Simulation summary

[r2SCAN+U] Na3NiO3 (space group P-1): electron density of states mass = 20 m_e, effective density of conduction states at 300 K = 2.3e+21 per cm³, distance to the next conduction band of its spin = 0.06 eV, hole mass = 10 m_e, hole density of states mass = 8.6 m_e, effective density of valence states at 300 K = 6.3e+20 per cm³